Computed values

CsCl-type thorium monoantimonide(110), 13.5 Å film
functional: GGA-PBEsol
specific surface energy: 0.89 J/m^2

InAs (indium arsenide), Nb dopant on an In site, 6.25% Nb
functional: HISS
computed E_gap (HOMO-LUMO): 0.917 eV
net spin magnetization integrated over the cell: 2 μB
maximum site-projected spin moment: 1.428 μB